DFT results

| Compound | Space group | Case | Theory | Work function [eV] |
|---|---|---|---|---|
| ZnIn2 | I4/mcm | (101) surface plane, t_film = 6.5 Å | GGA-PBE | 4.05 |